Computed values

Task: estimate the r2SCAN+rVV10 result for Na2LiNp3Se6 in C2/m.
Answer: effective mass of electrons 0.41 m0

Q: What does r2SCAN meta-GGA give for TlTi2(PO4)3 in R-3c?
A: The effective mass of electrons is 11.00 m0.

Q: What does r2SCAN+rVV10 give for monoclinic PbCdI4 in C2/m, No. 12?
A: The effective mass of electrons is 0.46 m0.

Q: What does r2SCAN+rVV10 give for monoclinic C9H6O3W in P21/m, No. 11?
A: The effective mass of electrons is 2.30 m0.

Task: estimate the r2SCAN meta-GGA result for Li2InGaO4 in P2/m.
Answer: effective mass of electrons 0.39 m0

Task: estimate the r2SCAN meta-GGA result for Na2Mg(PO4)F in Pbcn.
Answer: effective mass of electrons 0.52 m0

Q: What does r2SCAN+rVV10 give for Zr(BH4)4 in P-43m?
A: The effective mass of electrons is 1.80 m0.

Task: estimate the r2SCAN meta-GGA result for monoclinic Tb(IO3)3 in P21/c, No. 14.
Answer: effective mass of electrons 2.30 m0